We ran HSE06-D3(BJ)//r²SCAN+rVV10 on the reaction SH* → S* + H* (decomposition of an adsorbed fragment; the group's H moves to a surface Si atom that is two bonds from its site, and its S atom bonds to a surface Si atom that is two bonds from its site) at the two atoms of one dimer (Si-SH and Si-H) on otherwise adsorbate-free Si(001)-(2×1) (2.36 nm² slab cell) (remark: r2SCAN+rVV10 missed its lab check on barriers; a spin crossing wasn't calculated; its electronic state is in doubt) and found that its activation barrier (from the start of the path) is 0.90 eV and its reverse barrier is 1.12 eV.
We ran ωB97M-V//r²SCAN+rVV10 with a CCSD(T) cluster correction on the reaction H* + H* → H2(g) (recombinative desorption) at the two atoms of one dimer (Ge-H and Ge-H) on H-terminated Si(001)-(2×1) (2.36 nm² slab cell) (remark: r2SCAN+rVV10 missed its lab check on barriers) and found that its activation barrier is 2.55 eV and its reverse barrier (from the adsorbed products) is 1.01 eV.
We ran rev-vdW-DF2//r²SCAN+rVV10 on the reaction RuO4 → RuO4* (in which the surface's Si-N bond parts) at a full inhibitor layer of butylamine (bound by BuNH2 → C4H11N*; 1.7 per nm²), less one molecule per cell, on NH2/NH-terminated amorphous Si3N4 (4.3 NH2/nm², 4.3 NH/nm²) (lateral cell area: 1.16 nm²) (remark: not checked against measurements; a lower path may exist; from a constrained structure, not a true saddle; its edge-sharing tetrahedra may be unusually reactive; one patch of a glass that a learned potential made; the adsorbed precursor is ionized, so this holds only at about one per cell; the slab has a lower form) and found that its activation barrier (from the adsorbed state) is 2.49 eV.
We ran ωB97M-V//r²SCAN+rVV10 on the reaction O-H* + SiMe3(NEt2) → O-SiMe3* + HNEt2 (SiMe3(NEt2) = (diethylamino)trimethylsilane) on amorphous SiO2 with 4.1 OH per nm² (1.45 nm² cell) (remark: r2SCAN+rVV10 missed its lab check on barriers; one patch of a glass that a learned potential made; the adsorbed and transition states count from slightly different forms of the surface; the reference surface relaxed to a lower form; the slab has a lower form) and found that its activation barrier (from the adsorbed state) is 0.33 eV.
When the reaction O-H* + Hf(MeCp)2Me(OMe) → O-Hf(MeCp)2Me* + MeOH (first ligand exchange) on hydroxylated monoclinic HfO2(-111) with 2.3 terminal and 2.3 bridging OH/nm² (1.31 nm² slab cell) is calculated with RPBE//r²SCAN+rVV10 (remark: r2SCAN+rVV10 missed its lab check on barriers; a lower path may exist), the activation barrier (from the adsorbed state) is -0.33 eV, the transition-state energy (relative to the separated reactants) is 1.13 eV, the reverse barrier (from an intermediate) is -0.20 eV and the overall barrier (largest rise from any state to a later one, desorption included) is 1.80 eV.
When the reaction [C4H8S]H* + RuO4 → [C4H8S]ORuO2(OH)* at a full inhibitor layer of butanethiol (bound by BuSH → C4H9S* + ½ H2; 6.1 per nm²) on bare Cu(111) (1.48 nm² cell) is calculated with r²SCAN+rVV10 (remark: not checked against measurements; an unconfirmed saddle; the adsorbed precursor is ionized, so this holds only at about one per cell), the activation barrier (from the adsorbed state) is 1.31 eV.
We ran ωB97M-V//r²SCAN+rVV10 on the reaction O-H* + GaMe3 → O-GaMe2* + CH4 (first ligand exchange) on hydroxylated α-Al2O3(0001), with 15.3 bridging OH per nm² (1.37 nm² cell) (remark: r2SCAN+rVV10 missed its lab check on barriers) and found that its activation barrier (from the adsorbed state) is 1.29 eV, its transition-state energy (relative to the separated reactants) is 0.10 eV, its reverse barrier (from the adsorbed products) is 1.40 eV and its overall barrier (largest rise from any state to a later one, desorption included) is 1.29 eV.